Computed values

Calculations on an ultrathin sheet of TiZrN2I2 in #25 (2 layers) with PBE+D3(BJ) yield a mean distance to the closest neighbouring atom of 2.338 angstrom, a vertical distance between the top and bottom atoms of 15.21 angstrom and an avg. interlayer spacing of 9.146 angstrom.